Within RPBE on r2SCAN geometries, Nb in solid solution in AlSc in #221 (chemical potentials bounded by the elemental phases or spontaneous vacancy formation, competing compounds not considered) (remark: the same calculation in r2SCAN missed its lab check; this route is in doubt) is found to have an equilibrium activation energy for diffusion by the Sc vacancy mechanism, relative to its most stable site (Sc-rich limit) of 4.00 eV, an activation energy for Al-vacancy-mediated diffusion at equilibrium under Sc-rich conditions, referenced to the most stable site of 3.08 eV, an activation energy for Sc-vacancy-mediated diffusion at equilibrium under Al-rich conditions, referenced to the most stable site of 1.47 eV and an equilibrium activation energy for diffusion by the Al vacancy mechanism, relative to its most stable site (Al-rich limit) of 4.01 eV.